Computed values

BEEF-vdW gives cubic intermetallic TiMnCoSn in #216 a DOS within ~0.2 eV of EF of 0.269 states/eV per atom, a mean Fermi velocity ⟨vF⟩ of 1.445 10⁵ m/s, a G_VRH of 99.01 GPa, a polycrystalline Young's modulus (Hill) of 249.8 GPa, a c11 of 299.9 GPa and a c12 of 111.7 GPa. rSCAN predicts that orthorhombic intermetallic TaCo in #62 has a DOS within ~0.2 eV of EF of 0.576 states/eV per atom. r2SCAN predicts that tetragonal intermetallic La3Mg4Y in #123 has a DOS within ~0.2 eV of EF of 1.072 states/eV per atom. LDA gives monoclinic intermetallic Ni2AuAl5 in #3 a DOS within ~0.2 eV of EF of 0.316 states/eV per atom.